{"compound": "BaGa2Se2Te2", "space_group": "Cccm", "system": "neutral Va(Ba) center, vs. pure elements, 42 atoms/cell", "method": "HSE", "remark": "doubtful: it includes the strain energy of another functional's geometry", "ΔE_f [eV]": 7.1}
{"compound": "SnSi5Ge6", "space_group": "P2", "system": "neutral Sn(Ge) center (next to 4 Si), vs. pure elements, 24 atoms/cell", "method": "GGA-PBEsol", "ΔE_f [eV]": 0.4}
{"compound": "AgIn3", "space_group": "P-6m2", "system": "(11-20) face, 8.1 Å slab", "method": "r²SCAN", "average nearest-neighbour interatomic distance [Å]": 2.976, "slab thickness between the outermost nuclei [Å]": 6.631, "smallest interatomic separation [Å]": 2.812}
{"compound": "Mn3ZnF8", "space_group": "C222", "method": "GGA-PBEsol", "remark": "not the ground state", "maximum spin magnetic moment on a single atom [μ_B]": 4.381}
{"compound": "HgZnSTe", "space_group": "P2", "system": "As(Te) center (next to 1 Hg and 3 Zn), substitution level 1/6", "method": "r2SCAN+D3(BJ)+SOC", "remark": "doubtful: it includes the strain energy of another functional's geometry", "substitution energy [eV]": 1.1}
{"compound": "AgCdGaTe3", "space_group": "Cm", "system": "(010) surface, 4.4 Å film", "method": "HISS+SOC", "valence band maximum below the vacuum level [eV]": 5.9}
{"compound": "LaAu2AgAl2", "space_group": "P-3m1", "method": "PET-OMAD-S (machine-learned potential)", "remark": "without LO-TO splitting", "ω_max(Γ) [cm-1]": 272}
{"compound": "InGaAsSb", "space_group": "P4mm", "system": "Se substituting for As, 1 in 8", "method": "r²SCAN", "a-axis length [Å]": 3.886, "unit-cell parameter c [Å]": 6.943, "average distance from the dopant site to its 5 nearest neighbors [Å]": 2.853, "change in cell volume per atom [%]": 0.643}
{"compound": "VMo2", "space_group": "Cmcm", "system": "(010) face, 6.5 Å slab", "method": "PET-OMAD-S (machine-learned potential)", "surface energy σ [J m-2]": 3.1}
{"compound": "BaCuCrTe3", "space_group": "P21/m", "method": "GGA-PBEsol", "remark": "without LO-TO splitting", "ω_max(Γ) [cm-1]": 226}
{"compound": "Ba2Zn6In", "space_group": "P-3m1", "method": "GGA-PBEsol", "Debye characteristic temperature from elastic data [K]": 184.5}
{"compound": "IrCoCuSi", "space_group": "F-43m", "system": "Pd(Cu) center, substitution level 1/8", "method": "r2SCAN+rVV10+SOC", "substitution energy [eV]": 1.2}
{"compound": "post-perovskite magnesium metagermanate", "space_group": "Cmcm", "system": "Fe(Ge) center, substitution level 1/6", "method": "r²SCAN", "a-axis length [Å]": 2.820, "length of lattice vector b [Å]": 9.358, "unit-cell parameter c [Å]": 6.911, "average distance from the dopant site to its 6 nearest neighbors [Å]": 1.936, "change in cell volume per atom [%]": 0.266}
{"compound": "BaBi2O4", "space_group": "R-3m", "system": "two-dimensional structure, thickness 1 layer", "method": "r2SCAN+rVV10", "remark": "doubtful: it includes the strain energy of another functional's geometry", "ΔE_f [eV atom⁻¹]": -1.8}
{"compound": "Y2VIr3", "space_group": "R-3m", "system": "neutral V vacancy, 24-atom cell, from the pure elements", "method": "GGA-PBEsol", "ΔE_f [eV]": 2.2}
{"compound": "V4C2PS", "space_group": "P-6m2", "system": "neutral S(C) center, cell size N_atoms = 32", "method": "r2SCAN-L", "electronic DOS in a window of about ±0.4 eV centered on the Fermi energy [states/eV per atom]": 0.666}
{"compound": "Ba3SiO5", "space_group": "I4/mcm", "system": "Mn substituting for Si, 1 in 4", "method": "GGA-PBEsol", "total magnetization of the cell [μ_B]": 3, "maximum spin magnetic moment on a single atom [μ_B]": 2.164}
{"compound": "Y7In2Se3", "space_group": "C2/m", "method": "SevenNet-l3i5 (machine-learned potential)", "cell volume per atom [Å3/atom]": 27}
{"compound": "Ag2BiO3", "space_group": "Pnn2", "system": "Hg(Ag) center (3-fold site), substitution level 1/8", "method": "GGA-PBEsol", "remark": "doubtful", "average distance from the dopant site to its 3 nearest neighbors [Å]": 2.194}
{"compound": "ZrGe3O8", "space_group": "P2", "method": "GGA-PBEsol", "Debye characteristic temperature from elastic data [K]": 551.5}
{"compound": "Co4PtNi4", "space_group": "I4/mmm", "system": "(110) surface, 15.9 Å film", "method": "r²SCAN", "electronic DOS in a window of about ±0.2 eV centered on the Fermi energy [states/eV per atom]": 0.871, "spin polarization around the Fermi energy [%]": -67.14, "maximum spin magnetic moment on a single atom [μ_B]": 2.143}
{"compound": "ScCoBN", "space_group": "P4/nmm", "system": "neutral Co(Sc) center, cell size N_atoms = 32", "method": "r²SCAN", "remark": "doubtful", "total magnetization of the cell [μ_B]": 3.954}
{"compound": "Ga2GeO5", "space_group": "Cmcm", "system": "(010) face, 9.8 Å slab", "method": "r²SCAN", "surface energy σ [J m-2]": 1.2}
{"compound": "RuIr2Co2", "system": "(0001) film, about 10 Å thick (on the ordered crystal's own axes), with Ag for the outermost Ir", "method": "HSE", "calculated band gap [eV]": 0.0}